DFT results

* Al2O3-covered, arsenic-terminated In0.5Ga0.5As(001), Al atom (bonded to 3 O at 1.82 to 1.90 Å and 2 Al at 2.66 to 2.83 Å; 1.2 Å from the defect's centre; 3.7 Å into the amorphous Al2O3 from the interface) at an O vacancy (charge 0; 2.8 Å into the amorphous Al2O3 from the interface) in a stack: HSE06 (remark: one small model of the interface; the alloy is an ordered stand-in) aluminum partial atomic charge (IAO scheme, ground state) 0.86 e